DFT results

* RuRhZnSi in F-43m, cubic: r2SCAN D(EF) 0.25 per eV per atom